First-principles data

Compound  Case  Functional  Remark  Segregation energy from the film's middle (negative if favorable) [eV per Sc]
a free-standing (001) film of 6 cation layers cut from polar orthorhombic (Pca21) ZrO2  polar axis c, 1×2 cell, with 2 × (OH⁻ added on the positive face and H⁺ added on the negative face), doped with 2 Sc for Zr and 1 O vacancy per 53 Å² cell, dopants in the outermost cation layer at the polarization's negative face  one-shot HSE06 on r²SCAN+rVV10 orbitals and geometries  the same calculation in r2SCAN+rVV10 missed its lab check; the doped film is only metastable with the dopants in the middle; includes a lasting rearrangement of the host with the dopants in the middle; includes a rearrangement of a face with the dopants in the middle  -0.275
free-standing wurtzite (P6_3mc) GaN(0001) slab with 7 cation layers  2×2 cell, 3 OH⁻ on the positive face and 3 H⁺ on the negative face, 1 Sc substituting Ga per 35 Å² cell, dopants in the outermost cation layer of the negative face  LDA on r²SCAN+rVV10 geometries  the same calculation in r2SCAN+rVV10 missed its lab check  0.062